Simulation summary

With r²SCAN+U, we obtain for GaTi₃O₈ (space group P-1) a B0 of 210 GPa.

Calculations on Y₄C₃ (space group I-43d) with r²SCAN+rVV10 yield a B0 of 86 GPa.

With r²SCAN, we obtain for TiGe (space group Pnma) a B0 of 136 GPa.

Calculations on Pt₃Ge₂ (space group Cmcm) with r²SCAN yield a B0 of 188 GPa.

With GGA-PBEsol, we obtain for U₂GeSi₅ (space group I4/mmm) a B0 of 143 GPa.

With r²SCAN, we obtain for Mn2PtAg (space group P4/mmm) a B0 of 124 GPa.

With r²SCAN, we obtain for Th₂Ni₁₁Zn₆ (space group R-3m) a B0 of 150 GPa.

With r²SCAN+D4, we obtain for Ta₅SeS₂ (space group P4/nmm) a B0 of 77 GPa.

Calculations on monoclinic Nb₆C₅ with r²SCAN yield a B0 of 249 GPa.

Calculations on Co6Ni5Te2 (space group P4mm) with r²SCAN yield a B0 of 144 GPa.

Calculations on HfCu₂As₂ (space group P-3m1) with r²SCAN yield a B0 of 121 GPa.

Calculations on Gd2Mn2O7 (space group P21) with r²SCAN yield a B0 of 186 GPa.

With r²SCAN+rVV10, we obtain for CsRb(SH)(SeH) (space group P4) a B0 of 18 GPa.

Calculations on Rb₁₂Cu₄ZnNb₆Te₂₄ (space group C2) with r²SCAN+rVV10 yield a B0 of 16 GPa.

With r²SCAN, we obtain for MnCoB₈ (space group P2/m) a B0 of 272 GPa.

With r²SCAN, we obtain for Cs2Nb5O8 (space group P4/mmm) a B0 of 89 GPa.

Calculations on SrLaNiO4 (space group Cmcm) with r²SCAN yield a B0 of 153 GPa.

Calculations on KAg3GaTa3O12 (space group R-3) with r²SCAN yield a B0 of 199 GPa.

With GGA-PBEsol, we obtain for 3R-silver nickel oxide (space group R-3m) a B0 of 171 GPa.

Calculations on FeSi2 (space group Cmce) with r²SCAN yield a B0 of 197 GPa. As measured, FeSi2 (Cmce) has a bulk modulus of 243.5 GPa.

Calculations on GaCl₂F (space group P-1) with r²SCAN+rVV10 yield a B0 of 23 GPa.

With r²SCAN+rVV10, we obtain for AgBeAlTe3 (space group Cm) a B0 of 53 GPa.

With r²SCAN, we obtain for Nb2SiTe4 (space group P21/c) a B0 of 28 GPa.

With r²SCAN+U, we obtain for Hf2TiO6 (space group C2/c) a B0 of 242 GPa.